First-principles data

formula	space group	system	theory	remark	effective mass of electrons [m0]
ZnMn3O7	R-3, No. 148	-	GGA-PBEsol	doubtful	4.89
ordered LiCl0.8Br0.2	I4/mmm, No. 139	under 16 GPa	PBE+D3(BJ)	-	0.41
ScIn3O6	R3, No. 146	+2% [11-20] uniaxial strain, lateral dimensions fixed	GGA-PBEsol	-	0.26
CsCl-type NaCl	-	-	GGA-PBEsol	-	0.36
InCu7O4	C2/m, No. 12	-	LDA	-	0.22
Sn4S5Se3	P3m1	+2.4% biaxial strain in the (0001) plane	GLLB-SC	-	0.37
ordered SnS1.5Se0.5	P3m1, No. 156	under biaxial strain of -2.4% in the (0001) plane	PBE+D3(BJ)	-	0.33
ordered Sn0.5Ge0.5Bi2Se4	C2/m, No. 12	-	GLLB-SC	-	0.18
AlB7N8	Imm2, No. 44	-	LDA	doubtful	0.76
TiGeO4	F-43m, No. 216	same cell size and shape as SiGeO4	r²SCAN	-	0.70
TiSnS4	P-3m1, No. 164	under biaxial strain of +0.8% in the (0001) plane	TPSS	-	0.69
H12CrAs4Cl2I	C2/m	-	GGA-PBEsol	doubtful	1.31